Computed values

With harmonic transition-state theory on rev-vdW-DF2, we obtain for the reaction C6H6* → CHCHCHCHCHCH* on Ni(111) (remark: this method missed its lab check on barriers) a log₁₀ of the forward rate constant kf (s⁻¹) at 200 °C of 1.7, a log₁₀ of the forward rate constant kf (s⁻¹) at 300 °C of 3.7, a log₁₀ of the forward rate constant kf (s⁻¹) at 400 °C of 5.1, a log10 of the reverse rate coefficient in s⁻¹ at 300 °C of 10.7 and a log10 of the reactive sticking coefficient at 300 °C of 0.0.

Calculations on the F_i defect in MgO (1×10²⁰ cm⁻³ of defects in the -1 charge state, neglecting phonon-carrier scattering) with PBEsol (partly with r2SCAN force constants) + T-matrix and Boltzmann transport (remark: the same calculation in r2SCAN missed its lab check on dopants that give free carriers; the defect's scattering is probably a little low) yield an average phonon-defect scattering rate at 2 THz of 520 ns⁻¹, an average phonon-defect scattering rate at 3 THz of 560 ns⁻¹, an average phonon-defect scattering rate at 4 THz of 500 ns⁻¹, an average phonon-defect scattering rate at 6 THz of 280 ns⁻¹, an average phonon-defect scattering rate at 8 THz of 150 ns⁻¹ and an average phonon-defect scattering rate at 12 THz of 220 ns⁻¹.

Calculations on La2IrIn8 (P4/mmm) (r2SCAN structure) with PBEsol + Boltzmann transport with a constant mean free path (remark: the same calculation in r2SCAN missed its lab check; so anisotropic that a polycrystal's value can lie far from the mean) yield an apparent charge-carrier density from the modulus of the mean Hall constant at 295 K of 1.83 ×10²² cm⁻³ and a Hall mobility per nm of mean free path at 295 K of 1.90 cm² V⁻¹ s⁻¹.

Calculations on the transition state of the gas-phase ligand exchange Cu(iPr-amd) + Al(CH3)3 → Cu(CH3) + Al(iPr-amd)(CH3)2 (singlet path, step 2 of 2; iPr-amd: N,N'-diisopropylacetamidinate) with ωB97X-D3(BJ) yield a r(Cu–N) of the scissile bond of 2.75 Å, a copper-nitrogen bond order from Mayer analysis for the bond that the reaction breaks of 0.03, a r(Al–C) of the scissile bond of 2.41 Å, an aluminum-carbon bond order from Mayer analysis for the bond that the reaction breaks of 0.41, a Cu–C distance (bond formed in the reaction) of 2.01 Å and a Mayer bond order of the new Cu–C bond made by the reaction of 0.73.

With DFT (r2SCAN), we obtain for a Ga atom (bonded to 4 O; 3.30 Å from the defect) at interstitial H (charge +1; as a hydroxyl; nearest metals Zn at 2.3 Å, In at 2.3 Å, Zn at 2.4 Å, Ga at 2.7 Å and Zn at 3.0 Å) in amorphous In-Ga-Zn oxide (In:Ga:Zn = 2:1:3) (remark: not checked against measurements; a learned potential made the glass; without the cell's charged background, about 0.2 eV higher per unit of positive charge; with the core hole its sign may differ) an initial-state chemical shift of the Ga 1s binding energy from its mean in the defect-free film of 0.28 eV and a ΔEB(Ga 1s, initial state) with respect to the same site in the defect-free cell of 0.09 eV.

With ωB97M(2)//PBE0-D3(BJ), we obtain for the gas-phase reaction Rh(allyl)(CO)2 + NH3 → Rh(NH2)(CO)2 + propene (remark: not checked against measurements; the saddle lies below the separated products; the barrier from the reactants' complex may be much higher) a single-step enthalpy barrier at 298 K from separated reactants of 84.7 kJ mol⁻¹.

With DFT (r2SCAN), we obtain for the F_O defect in amorphous InGaZnO4 (O site, originally CN = 3 with r(O–In) = 2.05, 2.06, 2.12 Å, EC − EF = 0, w.r.t. ½F2 and ½O2) (remark: a learned potential made the glass; not checked against measurements; one site in one model) a formation energy in charge state +1 of -1.01 eV.

Calculations on the gas-phase dissociation IrCp(NCMe)⁺ → IrCp⁺ + MeCN (NCMe: acetonitrile) with ωB97M-V//ωB97X-D3(BJ) (remark: not checked against measurements) yield a ΔE_diss(0 K) of 2.53 eV.

Calculations on a C DB with three Si nearest neighbours near the interface of SiO2/4H-SiC, polar faces (0.8 Å into the 4H-SiC from interface 2, the C face, (000-1), of 4H-SiC against SiO2, total charge 0, reaction: among the atoms of C• + HCl, a step that breaks Cl-H and forms Si-Cl and O-H) with LC-ωPBE (remark: one path at one site in one model; not checked against measurements) yield a reaction energy, ΔE of 1.28 eV.

With ωB97X-D3(BJ), we obtain for gaseous InMe2(SMe)⁺ (doublet, cation of: (methanethiolato)dimethylindium) an In–C distance (center to ligand) of 2.093 Å, a r(In-S) of 2.704 Å, a C-In-C bond angle of 160 degrees, a smallest C–In–S bond angle of 98 degrees and a largest ∠C–In–S of 102 degrees.

Calculations on the etch step *HfF4 + *O + HF(g) + HF(g) → *HfF4-F + *O-H + HF(g) (HF splitting its H-F bond over HfF4 and O, with a second HF as the proton's relay) on amorphous HfO2 surface with an F coverage of 6.7 nm⁻² (initial Hf site coordination: 3 O at 1.96/2.03/2.03 Å + 4 F at 2.16/2.18/2.25/2.43 Å, A_cell = 1.19 nm²) with ωB97M-V//r2SCAN+rVV10 (remark: not checked against measurements; a barrierless path may exist; a higher saddle may lie on the way; one patch of a glass that a learned potential made; one site of one small amorphous model; other bonds change too; the product isn't quite the equation's; the saddle covers only a later part of the step; the saddle covers only part of the step; the saddle may be that of another motion; the surface is metastable, as it has a lower form) yield a reverse activation barrier relative to the adsorbed products of 0.01 eV.

With LAK on r2SCAN geometries, we obtain for an O atom (bonded to 3 In and 1 Zn at 2.05 to 2.28 Å) in amorphous In-Zn mixed oxide with a molar In-to-Zn ratio of 5:1 (no defects, quench #1) (remark: such values missed their lab check; a learned potential made the glass) an electric quadrupole coupling constant C_Q of the O-17 nucleus of -2.74 MHz.

Calculations on the Xe + Bi system (two neutral atoms in free space) (lowest state found, E(AB) − E(A) − E(B)) with scalar-relativistic CCSD(T) (remark: not checked against measurements; lacks spin-orbit coupling, which matters here) yield an interatomic potential at 3.25 Å of 0.449 eV, an interatomic potential at 3.5 Å of 0.202 eV, an interatomic potential at 3.75 Å of 0.080 eV and an interatomic potential at 4 Å of 0.022 eV.

Calculations on the gas-phase dissociative electron attachment e⁻ + ReO3Me → ReO3⁻ + CH3 with B2GP-PLYP-D3(BJ)//ωB97X-D3(BJ) (remark: not checked against measurements) yield a thermodynamic energy threshold E_thr at 0 K of 0.16 eV.

Calculations on the reaction H* + H* → H2(g) (recombinative desorption) at an atom of a step's edge and a top atom bonded to it (Si-H and C-H) on H-saturated 4H-SiC(000-1) with single-bilayer steps (in-plane supercell area 2.62 nm²) with transition-state theory on HSE06-D3(BJ)//r2SCAN+rVV10 (remark: r2SCAN+rVV10 missed its lab check on barriers) yield a log k (base 10, s⁻¹), 1100 °C of 1.3, a log k (base 10, s⁻¹), 1350 °C of 3.2 and a log k (base 10, s⁻¹), 1600 °C of 4.6.

With r2SCAN+rVV10, we obtain for the reaction O-[C3H9Si]* + WF6 → O-WF5* + [C3H9Si]F at a full inhibitor layer of (dimethylamino)trimethylsilane (bound by SiMe3(NMe2) + H* → SiC3H9* + C2H7N; 2.8 per nm²), less one molecule per cell, on a-SiO2 with an OH site density of 4.1 sites/nm² (in-plane cell area 1.45 nm²) (remark: one patch of a glass that a learned potential made; the slab has a lower form) a r‡(Si–F) for the reacting atoms of 1.96 Å, a r‡(W–O) for the reacting atoms of 2.06 Å, a r‡(Si–O) for the reacting atoms of 2.10 Å and a r‡(W–F) for the reacting atoms of 2.00 Å.